## surface reaction between WF6* and SiH3* giving WF5* and SiH3F* on tungsten (110)
optB88-vdW//rev-vdW-DF2 results
remark: this method puts whole depositions too far uphill; an adsorbed state has a lower form, perhaps behind a barrier
reaction energy at infinite separation of the adsorbed species: -2.11 eV

## reaction Al(C2H5)3* → Al(C2H5)2* + C2H5* on Al/Ni-terminated NiAl(110) precovered with 3.0 (EtCp) per nm², periodic surface cell of 1.64 square nanometres
harmonic transition-state theory on r2SCAN+rVV10//rev-vdW-DF2 results
remark: the same calculation in rev-vdW-DF2 missed its lab check on clean surfaces' barriers; it may split as it lands; may be too fast, as any rise to the separated fragments isn't counted
log10 k_f(200 °C) in s⁻¹: -7.5
log10 k_f(300 °C) in s⁻¹: -4.4
log10 k_f(400 °C) in s⁻¹: -2.1

## reaction 2 Ni(iPr-dad)2(g) + 3 Al(CH3CH(CH2)CH3)3(g) → Ni2Al3(s) + 9 CH3C(CH2)CH3(g) + 8 CH3CCH(g) + 8 HCN(g) + 33/2 H2(g), iPr-dad: 1,4-diisopropyl-1,4-diazabutadiene
RPBE//rev-vdW-DF2 results
remark: this method missed its lab check, putting depositions too far uphill
ΔE_elec of reaction: 27.50 eV
ΔG at 200 °C with each gas at 1 bar: -4.38 eV
ΔG at 300 °C with each gas at 1 bar: -9.92 eV
ΔG at 400 °C with each gas at 1 bar: -15.48 eV

## amorphous In-Ga oxide (In:Ga = 1:5), O atom (bonded to 2 In and 2 Ga; 3.39 Å from the defect) at an O vacancy holding one H (charge -1; as H on metal; the missing O was bonded to 1 In and 2 Ga; nearest metals Ga at 1.7 Å, In at 1.8 Å, Ga at 2.2 Å, Ga at 3.2 Å and Ga at 3.3 Å)
HSE06 on r2SCAN geometries results
remark: such values missed their lab check; a learned potential made the glass; metals trap two of the electrons, and in HSE06 such forms are almost never as stable as charge +1
¹⁷O quadrupolar coupling constant C_Q: 2.40 MHz

## a-InGaZnO (In:Ga:Zn = 3:2:1), O atom (neighbours In at 2.16 Å (which has 5 O), In at 2.17 Å (6 O), In at 2.28 Å (4 O), In at 2.59 Å (5 O); 3.4 Å from the defect) at an O vacancy (charge 0; the missing O was bonded to 2 In and 2 Ga; nearest metals In at 2.1 Å, In at 2.1 Å, Ga at 2.1 Å, Ga at 2.4 Å and In at 3.5 Å)
r2SCAN with half a core hole results
remark: such values missed their lab check; a learned potential made the glass
E_onset(with defect) − E_onset(without defect) for the same atom's O K-edge absorption: -0.86 eV
defect-induced shift of the same atom's O K-edge absorption centroid: -0.09 eV

## monoclinic ZrO2, Tc_Zr, charge +1, spin 1, about C1 symmetry, nucleus: Zr with 7 O at 2.04 to 2.28 Å, 3.43 Å from the atom with the most spin
HSE06 results
remark: hardly checked against measurements for such a metal; the isotropic part is numerically unsure by about 3 MHz; the isotropic part lacks core polarization
⁹¹Zr principal hyperfine coupling constant of smallest magnitude: -5.06 MHz
A(⁹¹Zr) principal value (middle in magnitude): -5.59 MHz
⁹¹Zr principal hyperfine coupling constant of largest magnitude: -7.57 MHz

## a-InGaZnO4 (cooling rate 270 K/ps), In atom (neighbours O at 2.09, 2.13, 2.17, 2.32 and 2.44 Å; H at 1.79 Å; nearest metal Ga at 2.98 Å; 1.79 Å from the defect) at an O vacancy holding one H (charge 0; as H on metal; the missing O was bonded to 2 In and 1 Ga; nearest metals Ga at 1.9 Å, In at 2.3 Å, Zn at 2.7 Å, In at 2.7 Å and In at 3.6 Å)
HSE06 on r2SCAN geometries results
remark: not checked against measurements; a learned potential made the glass; it may ionize in a larger cell; this method's Ga and In couplings were 30 to 70% too small in two measured radicals; the isotropic part lacks core polarization; this form is never the stable one in HSE06
a_iso(¹¹⁵In): 51.5 MHz
principal value of A(¹¹⁵In) with the smallest magnitude: 45.2 MHz
A_mid(¹¹⁵In) (hyperfine principal value of intermediate magnitude): 46.1 MHz
largest-magnitude principal value of the ¹¹⁵In hyperfine tensor: 63.3 MHz

## a-InGaZnO (In:Ga:Zn = 1:1:2), Zn atom (bonded to 4 O; 3.87 Å from the defect) at interstitial H (charge +1; as a hydroxyl; nearest metals In at 2.7 Å, In at 2.8 Å, Zn at 2.9 Å, Zn at 2.9 Å and Ga at 3.1 Å)
HSE06 on r2SCAN geometries results
remark: such values missed their lab check; a learned potential made the glass
⁶⁷Zn quadrupole coupling constant (C_Q): 22.6 MHz

## amorphous In-Ga-Zn oxide (In:Ga:Zn = 4:1:1), O atom (neighbours Ga at 1.86 Å (which has 4 O), Ga at 1.95 Å (4 O), Zn at 2.05 Å (4 O), In at 2.26 Å (6 O)), defect-free, quenched sample 7, rearranged to a lower form, 1 eV broadening, energy scale calibrated to ZnO's measured peak
r2SCAN with a full core hole results
remark: not checked against measurements; a learned potential made the glass
O K-edge XANES peak height (absolute cross section, peak 1 of 2): 1.14 Mb
X-ray absorption cross-section σ at the 2nd of 2 O K-edge peaks: 1.27 Mb

## bare Pt(111) slab, C atom (in C9H15Pt; bonded to 3 H and Pt; 5.7 Å above the adsorbate-free surface's top heavy atom) of the adsorbed product of the step Pt(MeCp)Me3 → C9H15Pt* + H* (Pt(MeCp)Me3 dissociates at a C-H bond of the ring's methyl), 0.94 nm⁻² coverage
r2SCAN+rVV10 results
remark: the program warned about the relaxation's electronic state; the product may have lower forms
C–H bond length: 1.09 angstrom
C–Pt bond length: 2.05 angstrom

## theta-Al2O3 in C2/m, Mg on Al's site next to Si on Al's site, charge -1, spin 1/2, on the Al site with 4 O at a mean 1.77 Å and the Al site with 6 O at a mean 1.93 Å, about C1 symmetry, nucleus: Si with 4 O at 1.68 to 1.77 Å, part of the defect and with the most spin
PBEsol on HSE06 geometries results
remark: this charge is never the stable one; the isotropic part lacks core polarization
isotropic hyperfine constant a(²⁹Si): -630 MHz
axial spin-dipolar term b of the ²⁹Si A-tensor (A∥ = a_iso + 2b): -30.6 MHz

## single In adatom at a densely packed step edge of Al(100)
RPBE results
remark: the same calculation in r2SCAN+rVV10 missed its lab check on barriers
terrace hopping barrier, upper terrace: 0.227 eV
barrier to adatom hopping along the ascending step edge, on the lower terrace side: 0.113 eV
step-edge crossing barrier for a downward hop, referenced to the adatom at the upper edge: 0.421 eV
Schwoebel barrier for hopping over the step edge (descent saddle less terrace saddle): 0.149 eV
step-down diffusion barrier via atomic exchange, relative to the upper-edge site: 0.774 eV
Ehrlich–Schwöbel barrier via atomic exchange (saddle-point energy at the step minus that on the terrace): 0.502 eV

## amorphous Ga-Zn-O with Ga:Zn = 1:5, O atom (bonded to 1 Ga and 2 Zn; 3.76 Å from the defect) at interstitial H (charge +1; as a hydroxyl; nearest metals Zn at 2.5 Å, Zn at 2.5 Å, Ga at 2.7 Å, Zn at 2.9 Å and Zn at 3.3 Å)
r2SCAN results
remark: such values missed their lab check; a learned potential made the glass
¹⁷O quadrupolar coupling constant C_Q: 4.44 MHz
η_Q: 0.21

## subsurface interstitial N under the Nb(110) surface, 1.6 N atoms/nm², most stable site 2.15 to 4.3 Å deep
rev-vdW-DF2 results
maximal displacement magnitude among host atoms: 0.48 angstrom
energy penalty for host lattice deformation: 0.94 eV

## CH3CHOH adsorbed on CO-precovered Ru(0001) with 9.8 CO per nm², periodic surface cell of 1.02 square nanometres
RPBE//rev-vdW-DF2 results
remark: the same calculation in rev-vdW-DF2 missed its lab check on clean surfaces; includes a transfer of charge that depends on the cell, and is probably overstated; it binds differently on the clean surface
coverage-induced change in adsorption energy from the clean surface (positive if weaker): -0.11 eV

## bare cubic TaN(100), distorted, surface N atom (bonded to 2 Ta, and to Si of the adsorbate; 0.9 Å above the adsorbate-free surface's top heavy atom) beside reacted SiH3 (split into SiH (on N and Ta) and 2 × H (on Ta)), coverage 0.65 per nm²
r2SCAN ΔSCF on r2SCAN+rVV10 geometries results
remark: its lab check passed, but had no case like this; the thin slab distorts; the surface is metastable, as it has a lower form; the slab is probably too thin, so it may be 0.4 eV off; other products may be lower
N 1s core-level binding energy relative to E_F (calibrated against one experimental peak): 396.49 eV
ΔBE(N 1s) vs. the substrate peak: -1.93 eV
initial-state component of the N 1s binding energy shift with respect to the substrate line: -2.12 eV
N 1s XPS shift due to final-state effects, measured from the substrate's own peak: 0.19 eV

## anatase TiO2 (I41/amd) containing 1.8×10²¹ cm⁻³ substitutional Sn on Ti sites (6.25% site fraction), without spin-orbit coupling, periodic arrangement of neutral dopant atoms, undoped bulk r2SCAN cell dimensions
TASK on r2SCAN geometries results
remark: not checked against measurements
host-band free-carrier density normalised to the dopant density: 0.00

## [Sc(SO4)2(H2O)4]⁻ dissolved in water, pentagonal bipyramidal, singlet, ligand bound by 3 sulfuryl O; ligand, in any protonation state: sulfate
ωB97M-V/SMD//B3LYP-D4 with no outer waters results
lowest Wiberg bond order from Sc to the ligand's sulfuryl O: 0.41
highest Wiberg bond order from Sc to the ligand's sulfuryl O: 0.55
minimum Sc–water Wiberg bond order: 0.30
highest Wiberg bond index (WBI) between Sc and a coordinated water molecule: 0.33

## a-InGaZnO (In:Ga:Zn = 2:1:3), O atom (bonded to 3 In and 1 Zn at 1.96 to 2.37 Å), pristine structure from quench run 6
r2SCAN with semicore states results
remark: such values missed their lab check; a learned potential made the glass
¹⁷O quadrupolar coupling constant C_Q: 2.70 MHz

## clean InP(111)A-2×2, reaction Sb(CH3)3(g) → Sb(CH3)2* + CH3* (dissociative adsorption; Sb(CH3)2 goes to the P atom and CH3 to the In atom) at two bonded surface atoms (bare In and bare P), 1.80 nm² cell
r2SCAN+rVV10 results
remark: not checked against measurements
precursor-state adsorption energy before reaction (negative = bound): -0.75 eV
reaction energy from separated reactants to product: -0.11 eV
E_rxn at the most stable site found (product vs. separated reactants): -0.72 eV

## H2O2* → 2 OH* on (CH3)3CN-precovered Mo(110) (2.9 (CH3)3CN/nm²), periodic surface cell of 1.75 square nanometres
harmonic transition-state theory on rev-vdW-DF2 results
remark: this method missed its lab check on clean surfaces' barriers; no saddle, as the path falls straight to the products; may be too fast, as any rise to the separated fragments isn't counted; a reactant or product has no intact minimum
common logarithm of the rate constant of the back reaction in s⁻¹ per site, at 300 °C and unit coverages: -33.0

## zinc-blende SiGe in F-43m, Zn on Si's site, an ordered alloy, charge -1, spin 1/2, about Cs symmetry, nucleus: Si with 4 Ge at 2.40 Å, 6.02 Å from the atom with the most spin, mean of 2 alike
HSE06 results
remark: probably depends on the cell's size; the isotropic part lacks core polarization
isotropic hyperfine constant a(²⁹Si): -3.75 MHz
axial spin-dipolar term b of the ²⁹Si A-tensor (A∥ = a_iso + 2b): -1.87 MHz

## 4H-SiC(0001), with one H on each top Si atom, recoil ejection of SiH from the surface, kick 25° from the outward normal at a random open azimuth to the group SiH as a whole, which has 3 Si-C bonds to the surface and whose Si lies 1.49 Å below the highest atom, 0.98 nm² cell at 0 K
r2SCAN results
mean length of its Si-C bonds to the surface before the kick: 1.88 angstrom
intragroup Si-H bond length before the kick: 1.49 angstrom
net Bader charge on the group before the kick: 2.05 e

## reactant complex of the gas-phase abstraction Cu(Me-amd) + OH → Cu(CH3NC(CH2)NCH3) + H2O, doublet; Me-amd: N,N'-dimethylacetamidinate
ωB97X-D3(BJ) results
S − S(separated reactants) at 298 K and 1 bar: -134.2 J/(mol K)
length of the additional Cu-O bond between the two reactants: 1.78 angstrom
Mayer bond index of the additional Cu–O bond joining the two reactants: 1.06
net charge of the first reactant fragment from Hirshfeld population analysis: 0.37 e
net unpaired spin population on the atoms from the first reactant: 0.84